When VWP2 (P63/mmc) is calculated with r2SCAN, the bulk modulus K is 213 GPa.

We ran r2SCAN+rVV10 on Hf3TeSe2S3 (Cc) and found that its volume per atom is 25.7 A^3/atom.

When Bi2Th3O7Te2 (P-3m1) is calculated with r2SCAN+rVV10, the theoretical density is 9.29 g/cm³, the E_compound − E_competing phases is 53 meV/atom and the cohesive energy of the solid is 6.41 eV atom⁻¹.

We ran r2SCAN on Y2NiOsC4 (Pmm2) and found that its magnetic moment is 0.00 μ_B/atom.

When Zr5Si3C (P6_3/mcm, #193) is calculated with r2SCAN, the volume per atom is 17.3 A^3/atom.

When manganese iron iridium oxide (MnFe2IrO8) (Imm2, #44) is calculated with r2SCAN, the theoretical density is 6.80 g/cm³, the E_compound − E_competing phases is 20 meV/atom, the cohesive energy of the solid is 4.96 eV atom⁻¹ and the electronic density of states at the Fermi level N(E_F) is 0.25 per eV per atom.

We ran r2SCAN+rVV10 on Bi2Sn2Te2S3 (P-3m1, #164) (orbitals: Bi S Sn Te) and found that its monolayer VBM Sn(p) fraction is 2 %, its Te s contribution to the monolayer valence band maximum is 0.0 %, its monolayer VBM Te(p) fraction is 21 %, its Bi s-orbital character of the CBM in the freestanding monolayer is 3 %, its relative Bi-p weight at the conduction band edge of the isolated layer is 23 % and its S s-orbital character of the CBM in the freestanding monolayer is 14 %.

We ran a learned potential, which relaxed it where DFT didn't on cesium thallium aluminum oxide (CsTlAl2O4) (C2, #5) and found that its average atomic volume at the MLIP-relaxed geometry is 16.35 A^3/atom, its energy of formation from structural optimisation using only a machine-learning force field is -2.640 eV atom⁻¹ and its ML-predicted energy above hull at the ML-relaxed geometry is 18 meV/atom.